Computed values

1. BeGeAs<sub>2</sub> (R3m, #160): PET-MAD-S 1.6 (machine-learned potential) (remark: without LO-TO splitting) highest zone-center phonon 525 cm⁻¹
2. ZrVC<sub>2</sub>(11-20) surface (R-3m, #166), slab thickness = 4.7 Å: DFT (PBEsol) surface energy 3.22 J/m²
3. Pr2TiAlO6 (R-3): MACE-MPA-0 (machine-learned potential) formation energy -3.33 eV per atom
4. Na<sub>2</sub>Li<sub>2</sub>Ta<sub>3</sub>NbO<sub>12</sub> (R3, #146): r²SCAN+D3(BJ) (remark: doubtful) electron effective mass 1.18 electron masses